Simulation summary

CoRhIr in Imm2, orthorhombic; DFT (r2SCAN); mean atomic volume 13 Å^3/atom
Ce₂NpTaN₆ in P2₁/c, monoclinic; DFT (r2SCAN); mean atomic volume 14 Å^3/atom